First-principles data

1. Ga2Ag2S3Te (C2), (010)-plane biaxial strain: +1.5%: PET-OMat-S (machine-learned potential) volume 24.5 Å³ per atom
2. MnCu4Se4 (I-42m), under an applied pressure of 4 GPa: HSE06 magnetic moment 0.35 μB per atom
3. RuPbTeO6 (P312), (0001)-plane biaxial strain: +2%: SevenNet-0 (machine-learned potential) energy relative to the unstrained cell 5.904 meV/atom, mean in-plane stress, positive in tension 3.279 GPa
4. TeO2 (C2), (100)-plane biaxial strain: +3%, cell clamped out of plane: r2SCAN mean distance to the nearest neighbour 1.881 Å, shortest distance from Te to its first shell of neighbours 1.841 Å, longest distance from Te to its first shell of neighbours 1.979 Å
5. Na2HgS2 (I4/mmm): PBEsol (remark: doubtful) hole mass (harmonic mean over directions) 1.123 m_e
6. Cs2TlVSe4 (I-42m), at 1 GPa: PBEsol static dielectric constant 12.1
7. InPt2Ti2Sb (I-42d): B1WC volume 19.2 Å³ per atom
8. Mg2CaNP (P4/mmm): HSE06 onset of strong absorption (10 per μm) 2.410 eV, reflectance at 589 nm 26.73 %, refractive index at 589 nm 3.106, extinction coefficient at 589 nm 0.316, refractive index at 193 nm 1.694, extinction coefficient at 193 nm 2.186
9. CuMoTi (P4/nmm), (100)-plane biaxial strain: -1.5%: r2SCAN electron-phonon coupling constant λ 0.253, electrons' mean free path at 300 K 10.39 nm
10. Pb3SnSe4 (P4/mmm): HSE06 lowest optical phonon at the zone centre (negative if imaginary) -63.44 cm⁻¹
11. AlInSi2S6 (Cm): HSE06+D3(BJ) lowest optical phonon at the zone centre (negative if imaginary) 64.00 cm⁻¹
12. YLaCN2O2 (P3m1): r2SCAN (remark: doubtful) hole mass (harmonic mean over directions) 2.117 m_e
13. La2CoSi (R3m): HSE06 lowest optical phonon at the zone centre (negative if imaginary) 76.12 cm⁻¹
14. W3V2Ta (Amm2): MS-PBEl volume 15.2 Å³ per atom
15. Ag3Pt (I4/mmm): r2SCAN formation energy -0.01 eV per atom
16. BiPb2SbSe5 (Cm), lattice fixed to that of Sn2BiSbSe5: r2SCAN mean distance to the nearest neighbour 2.806 Å, mean distance from the Pb site to its 6 nearest neighbours 3.025 Å
17. ZnLuPO (R-3m), [1-100] axis strained uniaxially by -2.4%: PBEsol lowest optical phonon at the zone centre (negative if imaginary) 80.70 cm⁻¹
18. ordered Ga0.5Al0.5As (P2/m): GFN1-xTB (tight binding) volume 24.4 Å³ per atom
19. Ru5WN3 (P3m1): vdW-DF2 density of states within about 0.2 eV of the Fermi level 1.110 states/eV per atom
20. NiLaCa2Sr (P4/mmm), (100)-plane biaxial strain: -0.75%: r2SCAN lowest optical phonon at the zone centre (negative if imaginary) 53.22 cm⁻¹
21. AlCdAgTe3 (Cm): PBEsol+U calculated smallest direct gap 0.454 eV
22. CaICl (C2/m): HSE06+D3(BJ) volume 32.8 Å³ per atom
23. NiC2N2S2 (P-1): LDA+U magnetic moment 0.00 μB per atom
24. CaMgTe2 (P4/mmm): BLYP (remark: doubtful: the gap is so narrow that the bands may be crossed or inverted) calculated band gap 0.08 eV